formula & symmetry & case & theory & remark & electron affinity [eV] & experimental value \\
\hline
(010) orthorhombic Cd3 Se2 Te1 surface & No. 44 & 19.8 Å film & EV93 & - & 3.78 & - \\
(010) monoclinic Cd1 Hg1 Mg2 Se4 surface & No. 8 & 6.4 Å film & PBEsol & - & 3.99 & - \\
BeCdSe2 & I-42d & (110) surface, 8.0 Å film & LDA & - & 3.99 & - \\
(11-20) hexagonal As1 Sr1 surface & No. 187 & 12.0 Å film & r2SCAN+SOC & - & 2.58 & - \\
Mo2 S1 Se2 Te1 & - & O_{S} center in a sheet, 1 in 6 & r2SCAN & doubtful & 4.14 & - \\
(110) orthorhombic Al1 Rb1 S2 surface & No. 40 & 5.2 Å film & N12 & - & 2.18 & - \\
monoclinic Bi1 In1 Te3 & No. 11 & two-dimensional crystal, 1 layer & r2SCAN+D3(BJ) & - & 4.58 & - \\
(100) orthorhombic Hg1 Mg2 Te5 Zn2 surface & No. 44 & 4.4 Å film & HISS & - & 2.97 & - \\
Ga2 S1 Se1 & - & As_{S} center in a sheet, 1 in 8 & sX-LDA & doubtful & 5.49 & - \\
(010) monoclinic Al2 Cu1 I1 Se3 surface & No. 8 & 7.8 Å film & r2SCAN+D3(BJ)-ATM & - & 4.12 & - \\
In4Se3S & - & Ga substituting for In (site 1 of 4) in a sheet, 25% Ga & r2SCAN+D4 & doubtful & 4.18 & - \\
(11-20) trigonal Ag2 K1 Rb1 Te2 surface & No. 164 & 9.5 Å film & HSE06 & - & 2.56 & - \\
(10-11) trigonal C1 F2 N2 Sr2 surface & No. 164 & 9.6 Å film & HSE06 & - & 0.94 & - \\
(100) tetragonal Al1 As2 In2 Sb1 surface & No. 119 & 8.6 Å film & PBEsol & - & 4.03 & - \\
(110) orthorhombic Cd1 Ra1 Sb2 Sr1 surface & No. 36 & 9.4 Å film & LAK & - & 2.13 & - \\
KAuCl4 & P21/c & (001) surface, 6.0 Å film & r2SCAN & - & 5.13 & - \\
Pb8S4TeSe3 & - & sheet & r2SCAN & doubtful & 2.74 & - \\
monoclinic Se1 Te1 Zr1 & No. 11 & two-dimensional crystal, 2 layers & HSE06+D3(BJ) & - & 4.98 & - \\
(001) α-TeVO4 surface & No. 14 & 6.0 Å film & r2SCAN & - & 3.85 & - \\
(010) baddeleyite TiO2 surface & - & 7.3 Å film & PBEsol & - & 3.82 & TiO2 (rutile, P42/mnm): electron affinity = 3.9 eV (approximate) \\
MgC2 & P42/mnm & (100) surface, 11.8 Å film & LDA & - & 4.33 & - \\
AgZnPO4 & I-4 & (100) surface, 5.1 Å film & HSEsol & - & 4.01 & - \\
(010) monoclinic Bi1 Ca1 O3 surface & No. 14 & 12.0 Å film & r2SCAN+D3(BJ) & - & 3.44 & - \\
(110) orthorhombic Ag1 Cs1 K1 Sb1 surface & No. 40 & 10.2 Å film & r2SCAN & - & 1.25 & - \\
(11-20) trigonal Cd3 Mg1 Se3 Te1 surface & No. 156 & 10.9 Å film & r2SCAN & - & 3.94 & - \\
(001) monoclinic Lu1 Nb1 O4 surface & No. 12 & 6.7 Å film & PBEsol & - & 3.53 & - \\
ZnAl4As4Se & R3m & (11-20) surface, 8.0 Å film & PBEsol & - & 4.24 & - \\
Y2ScN3 & P-3m1 & (11-20) surface, 6.7 Å film & SOGGA & - & 1.96 & - \\
BeO & P63/m & (0001) surface, 8.3 Å film & LDA & - & 1.85 & BeO (P63mc): electron affinity = 1.5 eV \\
Fr2Tl3I5 & C2/m & (010) surface, 10.1 Å film & r2SCAN & - & 1.63 & - \\
(100) monoclinic Cl2 H3 Rb5 surface & No. 12 & 18.7 Å film & GAM & - & 0.71 & - \\
(11-20) hexagonal Br1 Ca1 H1 S1 surface & No. 186 & 8.7 Å film & r2SCAN+SOC & - & 2.00 & - \\